{"compound": "RhSnPb", "space_group": "Ima2", "method": "rev-vdW-DF2", "remark": "doubtful: it includes the strain energy of another functional's geometry", "excess enthalpy over a mechanical mixture of I4/mcm RhSn2 and I4/mcm RhPb2 [meV atom⁻¹]": 11.16}
{"compound": "Rh2SnPb3", "space_group": "Fmm2", "method": "rev-vdW-DF2", "remark": "doubtful: it includes the strain energy of another functional's geometry", "excess enthalpy over a mechanical mixture of I4/mcm RhSn2 and I4/mcm RhPb2 [meV atom⁻¹]": 7.280}